Q: What does DFT (PBEsol) give for indium on the silver site in Ag2Pd9Fe (No. 123) (sublattice concentration 1/4)?
A: The substitution energy is -1.7 eV.

Q: What does r²SCAN+SOC give for WNbTa2C4 (No. 99)?
A: The computed band gap is 0.0 eV.